Simulation summary

Task: estimate the HSE06 result for S on Si's site next to interstitial O in diamond cubic Si (space group Fd-3m) (net spin 0 μB at charge +2 and 1 μB at charge +1) (remark: such values missed their lab check).
Answer: energy released on relaxing charge state +2 from the equilibrium geometry of charge state +1 to its own 0.24 eV, Huang–Rhys factor for lattice relaxation after the charge-state change +1 → +2, evaluated in charge state +2 10, effective phonon energy ħΩ in charge state +2, along the +2/+1 configuration coordinate 23 meV, energy released on relaxing charge state +1 from the equilibrium geometry of charge state +2 to its own 0.14 eV, Huang–Rhys factor for lattice relaxation after the charge-state change +2 → +1, evaluated in charge state +1 7.2 and effective phonon energy ħΩ in charge state +1, along the +2/+1 configuration coordinate 19 meV

Q: What does HSE06 give for hydrogen at an interstitial site near the junction of orthorhombic-phase HfO2(100) and amorphous SiO2 (on the a-SiO2 side, 2.8 Å from interface 2, bonds: 1 O at charge +1, 1 Hf and 1 Si at charge -1) (remark: one site in one model)?
A: The net spin moment of the cell at charge 0 is 1 Bohr magnetons, the q_IAO(H), charge state 0 is 0.01 e and the Hirshfeld spin on the main spin-bearing atom, H, q = 0 is 0.90 Bohr magnetons.